First-principles data

According to r2SCAN, a randomly mixed alloy of Sc₁.₂₅Mn₃.₇₅Ge₃ (space group No. 193) has a mixing energy of 39.8 meV per atom, a regular-solution interaction parameter of 0.339 eV per shared site, a net spin magnetization of 1.60 Bohr magnetons per atom, a calculated density of 6.17 g cm⁻³ and a (V − V_Vegard)/V_Vegard of 4.9 %.
According to r2SCAN, a randomly mixed alloy of (Al₀.₇₅As₀.₂₅)₂O₃ (space group No. 167) (remark: The cell didn't keep the structure that is given, since its atoms moved up to 2.2 Å from their sites, so its values are those of a distorted form) has a mixing energy of 172.3 meV per atom, a regular-solution interaction parameter of 2.297 eV per shared site, a calculated density of 3.95 g cm⁻³ and a (V − V_Vegard)/V_Vegard of -1.5 %.
At the r2SCAN level, a random alloy of Ga0.75Mo0.25P (space group F-43m) shows a mixing energy of 76.1 meV per atom, a regular-solution interaction parameter of 0.811 eV per shared site, a calculated density of 4.41 g cm⁻³ and a (V − V_Vegard)/V_Vegard of -0.2 %.
At the r2SCAN level, a random alloy of TaTiGaC (space group P63/mmc) shows a mixing energy of -43.0 meV per atom, a regular-solution interaction parameter of -0.344 eV per shared site, a calculated density of 9.31 g cm⁻³ and a (V − V_Vegard)/V_Vegard of -0.3 %.
At the r2SCAN level, a randomly mixed alloy of La₀.₈₇₅Y₀.₁₂₅VO₄ (space group No. 141) shows a mixing energy of 4.3 meV per atom, a regular-solution interaction parameter of 0.238 eV per shared site, a calculated density of 4.58 g cm⁻³ and a (V − V_Vegard)/V_Vegard of 0.0 %.
According to r2SCAN+U, a randomly mixed alloy of NiFeGeO₄ (space group No. 227) has a mixing energy of 4.5 meV per atom, a regular-solution interaction parameter of 0.062 eV per shared site, a net spin magnetization of 0.00 Bohr magnetons per atom, a calculated density of 5.76 g cm⁻³ and a (V − V_Vegard)/V_Vegard of 0.0 %.
At the r2SCAN+rVV10 level, a randomly mixed alloy of GaAlSb (Ga content 24.4%) (space group No. 216) shows a mixing energy of 2.6 meV per atom, a regular-solution interaction parameter of 0.028 eV per shared site, a calculated density of 4.56 g cm⁻³ and a (V − V_Vegard)/V_Vegard of 0.0 %.
At the r2SCAN+U level, a random alloy of LuV0.25Cr0.75O3 (space group Pnma) shows a mixing energy of 1.8 meV per atom, a regular-solution interaction parameter of 0.049 eV per shared site, a net spin magnetization of 0.00 Bohr magnetons per atom, a calculated density of 8.52 g cm⁻³ and a (V − V_Vegard)/V_Vegard of -0.1 %.
According to r2SCAN+rVV10, a randomly mixed alloy of MgTeSe (Se content 75%) (space group No. 186) has a mixing energy of 12.4 meV per atom, a regular-solution interaction parameter of 0.132 eV per shared site, a calculated density of 3.46 g cm⁻³ and a (V − V_Vegard)/V_Vegard of -0.2 %.
According to r2SCAN+rVV10, a randomly mixed alloy of Bi₂S₀.₃₁₂Se₂.₆₈₈ (space group No. 62) has a mixing energy of 2.8 meV per atom, a regular-solution interaction parameter of 0.050 eV per shared site, a calculated density of 7.56 g cm⁻³ and a (V − V_Vegard)/V_Vegard of 0.2 %.
At the r2SCAN level, a randomly mixed alloy of Lu₀.₉Bi₀.₁VO₄ (space group No. 88) shows a mixing energy of 2.4 meV per atom, a regular-solution interaction parameter of 0.163 eV per shared site, a calculated density of 7.09 g cm⁻³ and a (V − V_Vegard)/V_Vegard of 0.0 %.
According to r2SCAN, a randomly mixed alloy of AgGa₀.₅Rh₀.₅O₂ (space group No. 166) has a mixing energy of -9.7 meV per atom, a regular-solution interaction parameter of -0.155 eV per shared site, a calculated density of 7.60 g cm⁻³ and a (V − V_Vegard)/V_Vegard of 0.0 %.
At the r2SCAN level, a randomly mixed alloy of Ca₀.₂₅La₀.₇₅Ni₂Ge₂ (space group No. 139) shows a mixing energy of 2.1 meV per atom, a regular-solution interaction parameter of 0.055 eV per shared site, a calculated density of 7.30 g cm⁻³ and a (V − V_Vegard)/V_Vegard of 0.3 %.
According to r2SCAN, a randomly mixed alloy of Gd₀.₇₅Y₀.₂₅AlO₃ (space group No. 62) has a mixing energy of 1.3 meV per atom, a regular-solution interaction parameter of 0.034 eV per shared site, a net spin magnetization of 0.00 Bohr magnetons per atom, a calculated density of 6.92 g cm⁻³ and a (V − V_Vegard)/V_Vegard of 0.0 %.
At the r2SCAN level, a randomly mixed alloy of Sc₀.₂₄₆Y₀.₇₅₄N (space group No. 225) shows a mixing energy of 47.0 meV per atom, a regular-solution interaction parameter of 0.506 eV per shared site, a calculated density of 5.51 g cm⁻³ and a (V − V_Vegard)/V_Vegard of 0.6 %.
At the r2SCAN level, a randomly mixed alloy of Mg₂.₆₂₅Sn₀.₃₇₅N₂ (space group No. 206) shows a mixing energy of 66.8 meV per atom, a regular-solution interaction parameter of 1.018 eV per shared site, a calculated density of 3.48 g cm⁻³ and a (V − V_Vegard)/V_Vegard of 0.3 %.